With HSE06, we obtain for the point defect V_O in α-quartz silica (space group P3_221, no. 154) (charge -1, spin 1/2, about C1 symmetry, nucleus: O with 2 Si at 1.61 Å, 3.88 Å from the atom with the most spin) (remark: a lower, rearranged state exists) a local p-channel spin population (PAW-sphere projection) of 0.001 electrons. Calculations on the O_i–V_Si complex in beta-silicon nitride (space group P6_3/m, no. 176) (charge -3, spin 1/2, about Cs symmetry, nucleus: N with 2 Si at 1.61 to 1.62 Å, 3.65 Å from the atom with the most spin) with HSE06 yield a local p-channel spin population (PAW-sphere projection) of 0.011 electrons. With HSE06, we obtain for the point defect Fe_Al in sapphire (alumina) (charge 0, spin 5/2, about C3 symmetry, nucleus: O with 3 Al at 1.85 to 1.97 Å and 1 Fe at 2.07 Å, 2.07 Å from the atom with the most spin, mean of 3 alike) a local p-channel spin population (PAW-sphere projection) of 0.072 electrons. Calculations on the point defect Cu_Hf in monoclinic hafnium oxide (space group P2_1/c, no. 14) (charge +1, spin 1, about C1 symmetry, nucleus: O with 1 Cu at 1.80 Å and 2 Hf at 2.08 to 2.20 Å, 2.62 Å from the atom with the most spin) with HSE06 (remark: a lower, rearranged state exists; the ground state is unsure) yield a local p-channel spin population (PAW-sphere projection) of 0.035 electrons.